{"formula": "MoNbPt₂Si₆W", "sg": "P1", "case": "P1 order with 100% unlike pairs", "xc": "r2SCAN meta-GGA", "mean atomic volume [A^3/atom]": 14}
{"formula": "AgBiCu", "sg": "I4/mmm", "case": "-1.2% uniaxial strain along [100]", "xc": "PET-MAD-S 1.6 (machine-learned potential)", "strain energy per atom [meV atom⁻¹]": 0.503, "uniaxial normal stress (compression negative) [GPa]": -0.674}